Rb2CuAuCl2Br4 (I4/mmm) (at 1.5 GPa) was studied in evGW0@PBEsol (remark: doubtful), where its calculated bandgap equals 0.84 eV.

Within r2SCAN meta-GGA, SrS3 (strontium trisulfide) (Aea2) is found to have a V/N of 25.2 Å³/atom.

MnCoB2 (Pmc2_1) (at 4 GPa) was studied in PBEsol+DMFT, where its calculated bandgap equals 0.00 eV.

C6H2Br2N2O (P2_12_12_1) (at 1 GPa) was studied in DD-r2SCANH, where its calculated direct gap E_g,dir equals 4.045 eV.

ordered HfSnS2.5Se1.5 (P3m1) was studied in HSE06+D3, where its V/N equals 24.2 Å³/atom.

C6H12O6Re2S2 (P-1) (at 2 GPa) was studied in DFT-LDA (remark: doubtful), where its m_e* equals 2.66 m_0.

MgAu2SiTe4 (I-42m) was studied in PET-OMat-S+D3(BJ) (machine-learned potential), where its V/N equals 30.0 Å³/atom.

Within PET-OMAD-S (machine-learned potential), In3B2SbAs4 (Imm2) (-1.2% uniaxial strain along [100]) is found to have a V/N of 22.5 Å³/atom.

Within DFT (PBEsol), corundum-type Mg4Ta2O9 (+1% biaxial strain in the (11-20) plane) is found to have a strain energy of 1.715 meV per atom and a ⟨σ_∥⟩ (tension positive) of 2.808 GPa.

Within DFT (PBEsol), YCuS2 (Pnma) is found to have a ΔE_f of -1.44 eV/atom.

Zr6N6TeS2 (P-31m) was studied in r2SCAN meta-GGA, where its G_VRH equals 80.73 GPa, its Hill-averaged Young's modulus equals 206.8 GPa, its C11 equals 266.2 GPa, its C12 equals 127.7 GPa and its C13 equals 93.80 GPa.

Na2ScTiO4 (P2/m) (+2.4% biaxial strain in the (001) plane) was studied in MACE-MPA-0 (machine-learned potential), where its V/N equals 11.9 Å³/atom.

Ta3Nb2CrC6 (P3m1) (-4.5% uniaxial strain along [1-100]) was studied in PBEsol+SOC, where its density of states within about 0.4 eV of the Fermi energy equals 0.407 states/eV per atom, its maximum site-projected spin moment equals 1.538 Bohr magnetons and its maximum on-site orbital magnetic moment (absolute value) equals 0.003 Bohr magnetons.

Within HSE03, CoSnAl2 (Cmcm) is found to have a V/N of 15.8 Å³/atom.

Within DFT (PBEsol), Li2MnCl4 (I-4) (spins up-up-down) is found to have a maximum site-projected spin moment of 4.335 Bohr magnetons and a ΔE vs. the calculation with initially parallel spins of -1.211 meV per Mn atom.

Within DFT (PBEsol), Ti4CdAg (Pmmn) is found to have a V/N of 17.1 Å³/atom.